First-principles data

We ran r2SCAN+rVV10 on a shorted capacitor of polar (Pca21) ZrO2 (111) between Ru(0001) electrodes (6 cation planes thick, hcp Ru strained to fit the film, abrupt single-domain model, polarization counted from cubic fluorite, with 1 O removed for each outermost cation at its top interface, polarized away from the top interface) (remark: not checked against measurements) and found that its out-of-plane electric field in the film (negative when opposite to the polarization) is 2.7 MV/cm.
We ran PBEsol on HSE06 geometries on the La_{Hf}–Y_{Hf} complex in hafnium oxide (Pca2₁, no. 29) (charge -1, spin 1/2, about C1 symmetry, nucleus: O with 1 O at 2.12 Å, 3 Hf at 2.18 to 2.23 Å and 1 Y at 2.40 Å, 2.12 Å from the atom with the most spin) (remark: this charge is never the stable one; the electron may be partly the host's own) and found that its ¹⁷O isotropic hyperfine coupling constant is -42.5 MHz, its anisotropic part b of the ¹⁷O hyperfine interaction (A∥ = a_iso + 2b) is -51.7 MHz, its e²qQ/h for ¹⁷O is -4.74 MHz and its ∫(ρ↑ − ρ↓) dV over the atom's Voronoi cell is 0.326 electrons.
We ran rev-vdW-DF2 on the elementary step SiI₂OC(CH₃)(CHC(CH₃)(O))* → SiI₂* + acac* on Sc/Si-terminated ScSi(010), axis setting c < a < b (acac: acetylacetonate) (remark: this method missed its lab check; only an estimate, as no saddle converged; a reactant or product has no intact minimum; further bonds break past the saddle) and found that its forward activation barrier from the adsorbed reactant is 0.30 eV.
When a free-standing (001) nanosheet of β-Ga₂O₃ (C2/m) containing 5 layers of cations (indexed on a 12.2 × 3.0 × 5.8 Å cell, bare) is calculated with r2SCAN+rVV10 (remark: not checked against measurements; the k-mesh can miss a band edge), the electron affinity from the bulk band edge for the surface with the higher vacuum level is 6.74 eV.
When surface decomposition of CH₂CH(CH₂)N* to CH₂CHCH₂* + N* on the Al termination of NiAl(100) is calculated with RPBE//rev-vdW-DF2 (remark: not checked against measurements), the ΔE_rxn (species adsorbed separately) is -0.28 eV.
We ran r2SCAN meta-GGA on an O vacancy holding one H (charge 0; as H on metal; the missing O was bonded to 2 In and 1 Ga; nearest metals Ga at 2.0 Å, In at 2.3 Å, In at 2.9 Å, Ga at 3.0 Å and In at 3.5 Å) in amorphous InGaZnO₄ with a low mass density of 5.24 g cm⁻³ (remark: not checked against measurements; a learned potential made the glass; it may ionize in a larger cell; this form is never the stable one in HSE06) and found that its RMS field spread σ_B of the whole In, Ga and H EPR hyperfine pattern about its center of gravity is 460.5 mT, its standard deviation of the complete electron paramagnetic resonance line shape from hyperfine coupling to all indium, gallium and hydrogen nuclei but the single largest contributor is 48.3 mT and its spin-density participation ratio normalised to a cell of about 170 atoms is 0.041.
We ran DD-PBE0 on hydrogen interstitial (H_i) in a-In-Sn-Zn-O with In:Sn:Zn = 3:1:2 (mean over sites, Fermi level at the conduction band minimum, against ½H2) (remark: a learned potential made the glass; not checked against measurements; some of its traps are shallow in r2SCAN, and may ionise in a larger cell) and found that its formation energy of the defect in the -1 charge state is 0.44 eV.
When the reaction Co(tmeda)Cl₂* + SiI₃* → Co(tmeda)Cl* + SiClI₃* on Co/Si-terminated CoSi₂(110) (tmeda: tetramethylethylenediamine) is calculated with rev-vdW-DF2 (remark: this method puts whole depositions too far uphill), the ΔE_rxn (species adsorbed separately) is 0.47 eV.
We ran PBEsol on HSE06 geometries on the Al_{Hf}–C_{O} complex in HZO (Pc, no. 7) (polar orthorhombic phase, Hf and Zr in alternate (001) planes, charge 0, spin 1/2, on the O site with 2 Hf and 1 Zr at a mean 2.11 Å, about C1 symmetry, nucleus: O with 1 C at 1.47 Å, 1 Hf at 2.11 Å and 2 Zr at 2.25 to 2.78 Å, 1.47 Å from the atom with the most spin) and found that its ¹⁷O isotropic hyperfine coupling constant is -0.77 MHz, its anisotropic part b of the ¹⁷O hyperfine interaction (A∥ = a_iso + 2b) is -11.1 MHz, its e²qQ/h for ¹⁷O is -6.73 MHz and its ∫(ρ↑ − ρ↓) dV over the atom's Voronoi cell is 0.069 electrons.
When the reaction S(g) → S(surface) on initially clean Ir(100) after adsorption of 10.2 S atoms per nm² (1.18 nm² cell) is calculated with r2SCAN+rVV10 (remark: this method missed its lab check), the integral reaction energy at this coverage, averaged from zero coverage is -5.04 eV.
When the band of the Si-O stretch of O bonded to Mo and Si (mixed with the Mo-O stretch of O bonded to Mo and Si; motion of the slab's own bonds; one mode per cell) at the reacting site after the step O-H* + MoO2Cl2 → O-MoO2Cl* + HCl on Si(111) with each topmost Si atom capped by a single OH group (1.2 nm² cell) is calculated with DFT (PBEsol) (remark: an idealized termination; the product may have lower forms), the ν̃_harm is 492 1/cm.
When a free-standing 0.84 nm thick (100) film of PdSi (Pnma) (12 atomic layers, both faces Si-terminated and cut 0.97 Å above the next Pd layer, 300 K, current along [010]) is calculated with PBEsol on rescaled r2SCAN geometries (remark: not checked against measurements), the ballistic electrical conductance per unit transverse length is 5.01 G₀/nm, the ballistic electrical conductance divided by cross-section area is 0.466 ×10¹⁵ S/m², the conductance per unit cross section relative to bulk in the ballistic limit is 0.934 and the bulk-normalized conductivity (CRTA, same τ as bulk) is 0.746.
When the Al_{Si}–Ti_{Si} complex in 4H-silicon carbide (4H polytype, charge -1, on the Si site with 4 C at 1.89 to 1.90 Å and the Si site with 4 C at 1.88 to 1.89 Å) is calculated with r2SCAN meta-GGA, the mean Bader charge on 2 Si atoms at 3.4 Å from the defect centre is 2.73 e, the mean Bader charge on 4 Si atoms at 4.1 Å from the defect centre is 2.73 e and the Si Bader charge (one atom, 4.6 Å from the defect center) is 2.73 e.
We ran TASK on r2SCAN geometries on hexagonal AlN (P63mc) with Si substituting for 2.78% of the Al atoms (1.3×10²¹ cm⁻³) (periodic array of neutral dopants, at the undoped r2SCAN lattice, site symmetry m, no spin-orbit coupling) (remark: not checked against measurements; another form is close in energy, and other methods may prefer it; other states lie between the host-like edges) and found that its energy separation of filled and empty bands in the doped crystal at the calculated k-points is 1.042 eV.
We ran CCSD(T)//ωB97X-D3(BJ) on NbCl₅⁻ formation through loss of neutral AsH₃ in DEA to gaseous NbCl₅(AsH₃) (remark: not checked against measurements) and found that its thermodynamic threshold energy at 0 K is -2.79 eV.
We ran r2SCAN+rVV10 on a C atom (in C4CoO4; bonded to O and Co, and to Cu of the surface; one of 6 alike) of reacted Co2(CO)8 (split into 2 × C4CoO4 (on Cu)) on clean (111) surface of copper (coverage 1.14 per nm²) (remark: other products may be lower) and found that its length of the C–O bond is 1.16 Å, its length of the C–Co bond is 1.82 Å, its bond length between adsorbate C and surface Cu is 2.11 Å and its height relative to the topmost heavy atom of the surface before adsorption is 2.1 Å.
We ran transition-state theory on RPBE with PBEsol's prefactor on a single C adatom on Ru(10-10) (remark: the same calculation in r2SCAN+rVV10 missed its lab check on barriers; the slab's magnetism may be an artefact) and found that its hopping rate per path in the easiest direction at 25 °C is 19 s⁻¹, its hopping rate per path in the easiest direction at 100 °C is 4100 s⁻¹, its hopping rate per path in the easiest direction at 250 °C is 1.8e+06 s⁻¹ and its hopping rate per path in the easiest direction at 400 °C is 5.5e+07 s⁻¹.
When an ordered monolayer of the phosphonic acid C6H7O3P (R-PO(OH)2 → RPO3* + H2, R = phenyl) on bare Ni(111) (3.85 molecules per nm², 2 per cell) is calculated with rev-vdW-DF2 (remark: not checked against measurements), the per-molecule reaction energy ΔE_r (from the uncoated surface and gaseous reactant, ΔE_r < 0 favorable) is -1.17 eV, the SAM formation energy per area vs the unfunctionalized surface and gas-phase precursor (favorable when negative) is -4.5 eV/nm² and the substrate workfunction (WF) before SAM deposition is 5.36 eV.
When a surface Si atom (bonded to O and 2 C, and to O of the adsorbate; 1.4 Å below the adsorbate-free surface's top heavy atom) beside reacted SOCl2 (turned into CH3Cl2OS (with CH3 from the slab, on Si)) on α-cristobalite SiO2(101) with 2.4 OSiMe3 and 2.4 OH per nm² (coverage 0.61 per nm²) is calculated with HSE06 ΔSCF on r2SCAN+rVV10 geometries (remark: its lab check passed, but had no case like this; one of several forms of this termination; other products may be lower), the Si 2p3/2 binding energy (referenced to the vacuum level of the adsorbate-free surface, calibrated to one measured line) is 106.55 eV and the XPS chemical shift of Si 2p3/2 from the substrate component is -1.32 eV.
When the point defect Mn_{Zn} in MgZnO₂ (Pmc2₁, no. 26) (an ordered alloy) is calculated with r2SCAN with HSE06 band edges (remark: this method missed its lab check on levels), the zero-phonon line for electron capture in charge state +1 is 2.02 eV, the E_rel (e⁻ capture at q = +1) is 1.20 eV, the average phonon energy for electron capture in charge state +1 is 72 meV, the lower bound to the Huang-Rhys S factor for electron capture at a centre in charge state +1 is 16.7, the classical barrier for electron capture by multiphonon emission at a center of charge +1 is 0.14 eV and the 300 K emission peak width (FWHM) for capture of a CBM electron by the +1 charge state is 0.74 eV.
We ran HSE06 on r2SCAN geometries on an O atom (bonded to 2 In and 1 Ga at 1.83 to 2.13 Å) in a-InGaO (In:Ga = 1:1) (defect-free, quenched sample 6) (remark: such values missed their lab check; a learned potential made the glass) and found that its electric quadrupole coupling constant C_Q of the O-17 nucleus is 4.47 MHz.
When an O atom (bonded to 2 Ga at 1.88 to 1.94 Å and 1 Zn at 1.93 Å; 2.9 Å from the defect's centre; 3.5 Å into the amorphous InGaZnO4 from the interface) at an O vacancy with added 2 Cl (charge 0; 1.9 Å into the amorphous InGaZnO4 from the interface) in a stack of amorphous SiO₂ on an amorphous InGaZnO₄ substrate (structural model 2) is calculated with HSE06 hybrid DFT (remark: one small model of the interface; includes a wider rearrangement of the stack), the IAO-derived net atomic charge q(O) in the ground state is -0.94 e.
We ran r2SCAN molecular dynamics on a recoiling N atom in GaN (P63mc) (wurtzite structure, bonded to 4 Ga, 192-atom cell at 0 K, kicked about 3° off the line of one of its bonds, towards that neighbour, 3° from pointing at a bonded neighbour, 71° from the c axis, on a line that passes 0.1 Å from the Ga atom 1.9 Å ahead) and found that its maximum kinetic energy of any atom other than the PKA at a recoil energy of 11.9 eV is 4.3 eV, its maximum kinetic energy of any atom other than the PKA at a recoil energy of 14.3 eV is 5.4 eV, its maximum kinetic energy of any atom other than the PKA at a recoil energy of 17.2 eV is 6.7 eV, its maximum kinetic energy of any atom other than the PKA at a recoil energy of 20.6 eV is 8.3 eV, its maximum kinetic energy of any atom other than the PKA at a recoil energy of 24.8 eV is 10.3 eV and its maximum kinetic energy of any atom other than the PKA at a recoil energy of 27.1 eV is 11.4 eV.
We ran r2SCAN meta-GGA on Sn:HfO₂ in the non-polar Pbcn phase, 6.25% Sn on cation sites (clamped to the polar phase's (001) plane at -2% biaxial strain, in its own lowest orientation, one quasi-random Hf30Sn2O64 cell) (remark: not checked against measurements) and found that its pseudocubic lattice parameter, shortest axis is 4.927 Å, its median of the three pseudocubic lattice parameters is 5.150 Å and its longest cell edge in the pseudocubic setting is 5.742 Å.
When the gas-phase dissociative ionization e⁻ + LaCp2(SiH3) → LaCp(SiH3) + Cp⁺ + 2 e⁻ is calculated with r2SCAN-D4//ωB97X-D3(BJ) (remark: not checked against measurements), the thermodynamic threshold energy at 0 K is 12.37 eV.
We ran HSE06 on r2SCAN geometries on 3C-SiC (F-43m) with S on 3.12% of the C sites (1.5×10²¹ cm⁻³) (periodic array of neutral dopants, at the undoped r2SCAN lattice, no spin-orbit coupling) (remark: not checked against measurements) and found that its n/N_D is 2 and its calculated E_g (undoped host) is 2.223 eV.
When gaseous SiH3(hfac) (name: (hexafluoroacetylacetonato)silane) is calculated with binary-encounter-Bethe (BEB) theory on G0W0 levels//ωB97X-D3(BJ) (remark: not checked against measurements), the electron kinetic energy at the ionisation cross-section peak (E_peak) is 100 eV.
When Rh(CH₂CHCHCH) on Rh(100) is calculated with RPBE//rev-vdW-DF2 (remark: the same calculation in rev-vdW-DF2 missed its lab check), the E_form (ref. Rh(s), CH₄(g), H₂(g)) is 4.89 eV.
When an O atom (bonded to 1 Ga and 2 Zn; 3.05 Å from the defect) at interstitial H (charge +1; as a hydroxyl; nearest metals Zn at 2.4 Å, Ga at 2.4 Å, Zn at 2.5 Å, Zn at 2.7 Å and Ga at 2.9 Å) in a-GaZnO (Ga:Zn = 1:2) is calculated with r2SCAN meta-GGA (remark: such values missed their lab check; a learned potential made the glass), the electric quadrupole coupling constant C_Q of the O-17 nucleus is 4.88 MHz and the EFG tensor asymmetry is 0.41.
We ran ωB97M-V/SMD//B3LYP-D4 with no outer waters on [CoBr(H₂O)₅]²⁺(aq) (octahedral, singlet) (remark: a species may have a lower form) and found that its E_HOMO is -10.354 eV, its orbital energy of the possibly diffuse LUMO is -1.760 eV, its implicit-solvent free energy of solvation is -977.2 kJ mol⁻¹ and its electric dipole moment with respect to the center of mass is 12.94 D.
When 2H-MoTe₂ (P63/mmc) doped on the Te site to Se/(Se + Te) = 6.25% (1.6×10²¹ cm⁻³) (bulk layered crystal, periodic array of neutral dopants, at the undoped r2SCAN+rVV10 lattice, no spin-orbit coupling) is calculated with TASK on r2SCAN+rVV10 geometries (remark: not checked against measurements), the VBM shift upon doping, with host-core alignment is 0.021 eV, the Bloch spectral weight of the VB edge is 98 % and the atom-projected weight of Se at the valence band edge E_V is 2.3 %.
We ran r2SCAN+rVV10 on the reconstructed hydroxylated (0001) surface of hexagonal La₂O₃ with 10.0 of its OH groups per nm² replaced by bromine (1.20 nm² cell) (remark: a rebuilt layer, which a real surface needn't reach) and found that its ΔE_vac vs. the unmodified surface (referenced to the potential deep in the slab) is 2.72 eV.